MgAl2Se2S2 (R-3m, rhombohedral) was studied in r2SCAN, where its E_f equals -1.20 eV/atom. Within the study of doping limits (r2SCAN+rVV10, against HSE06's band edges), MoO3-II is found to have a p-type dopability limit above the valence band edge of 1.41 eV. A (-112) slab of BaSrGdBiO6 (P-1, triclinic) was studied in r2SCAN+rVV10, where its surface energy per unit area equals 1.27 J/m². Within r2SCAN+rVV10, a (0001) slab of Ba2N (R-3m, rhombohedral) is found to have a surface energy per unit area of 0.38 J/m². K3Au4 (Immm, orthorhombic) was studied in r2SCAN, where its net magnetic moment μ equals 0.00 μ_B/atom. rock-salt HfO was studied in r2SCAN, where its net magnetic moment μ equals 0.00 μ_B/atom. Tl2MoF5 (C2/c) was studied in r2SCAN+U, where its calculated smallest direct gap equals 3.06 eV. A (10-10) slab of C14 NbMn2 was studied in r2SCAN (remark: on (10−10), with the saddle 0.52 eV below the gas), where its r2SCAN H2O(g) dissociative chemisorption barrier equals 0.00 eV. Ca3Pb2O7 (Cmc2_1, orthorhombic) was studied in r2SCAN, where its volume per atom equals 14.2 Å³ per atom. Within r2SCAN, Hf6CN5 (C2/m) is found to have a ρ of 13.58 g/cm^3, an energy relative to the most stable decomposition products of 11 meV/atom, an E_coh of 7.60 eV/atom and a N(EF) of 0.25 per eV per atom. Ba2V2O7 (P-1, triclinic) was studied in HSE06, where its net magnetic moment μ equals 0.00 μ_B/atom. A neutral Cu vacancy defect (VCu) in CuPt2S4 (P2/m, monoclinic) (Cu-rich chemical potentials) was studied in r2SCAN, where its defect formation energy equals 1.01 eV. Hf3BTe3 (P2_1/m, monoclinic) was studied in r2SCAN, where its net magnetic moment μ equals 0.00 μ_B/atom. Ba12CaAu7 (R-3, rhombohedral) was studied in r2SCAN, where its volume per atom equals 46.8 Å³ per atom. Sr7Mg16PtO24 (Fmm2, orthorhombic) was studied in PBE0, where its calculated band-gap energy equals 4.70 eV. CuGaSeS (I2_12_12_1, orthorhombic) was studied in r2SCAN+rVV10, where its electron effective mass for density of states calculations equals 0.13 mₑ, its density of states effective mass of holes mdh equals 0.87 mₑ, its minimum interband spacing to the next-higher band over near-edge electron states equals 1.21 eV, its electron effective mass in the lightest direction equals 0.14 mₑ, its electron effective mass in the heaviest direction equals 0.15 mₑ and its magnitude of the exchange splitting of the conduction band edge equals 0.00 eV. NiPt2 (I4/mmm) was studied in r2SCAN, where its ρ equals 17.91 g/cm^3, its energy relative to the most stable decomposition products equals -9 meV/atom, its E_coh equals 5.46 eV/atom and its N(EF) equals 0.75 per eV per atom. Experiment gives Si2Te3 (hexagonal, P-31c) a density of 4.53 g/cm³ (X-ray). Si2Te3 (P-31m, trigonal) was studied in r2SCAN+D4, where its ρ equals 5.12 g/cm^3, its energy relative to the most stable decomposition products equals 108 meV/atom and its N(EF) equals 0.41 per eV per atom. Within DD-RSH-CAM, as a correction to r2SCAN+rVV10, a (001) slab of tetragonal BaWO4 is found to have an E_vac − E_VBM (DD-RSH-CAM) of 9.36 eV and a depth of the DD-RSH-CAM conduction band minimum below the vacuum level of 1.16 eV. CdAsP (Pna2_1, orthorhombic) was studied in r2SCAN+rVV10, where its bulk modulus B0 equals 58 GPa. Within r2SCAN+U, MgNi7Sn8(BO3)16 (R-3) is found to have a volume per atom of 9.5 Å³ per atom. A (001) slab of Ga2SiTe (P-4m2, tetragonal) was studied in r2SCAN+rVV10, where its surface energy per unit area equals 0.79 J/m². Within HSE06, LaSbOTe2 (P4/nmm, tetragonal) is found to have a calculated smallest direct gap of 0.06 eV and a calculated band-gap energy (incl. SOC) of 0.00 eV. Within r2SCANh, Ag2CuPSe4 (I-4, tetragonal) is found to have a calculated smallest direct gap of 1.32 eV, a ρ of 5.58 g/cm^3 and an energy relative to the most stable decomposition products of 9 meV/atom.